Crystal & Symmetry & System & Functional & Result \\
\hline
InAlSi₂S₆ & Cm & - & rVV10 & hole mass (harmonic mean over directions) 1.075 m_e; shear modulus (Hill average) 20.83 GPa; Young's modulus (Hill average) 51.92 GPa; highest zone-centre vibration of the computed cell 555.7 cm⁻¹; Poisson's ratio (Hill average) 0.246 \\
Al₃Rh₂Ta & P4/mmm & - & mBEEF & volume 14 Å³/atom \\
Na₂KP & Immm & - & DFT (r2SCAN) & static dielectric constant 15 \\
BaO₃ & Aea2 & at 10 GPa & DFT (r2SCAN) & lattice constant a 5.425 Å; lattice constant b 7.206 Å; lattice constant c 5.969 Å; density 5.275 g/cm³; mean distance to the nearest neighbour 1.725 Å; shortest distance from Ba to its first shell of neighbours 2.606 Å \\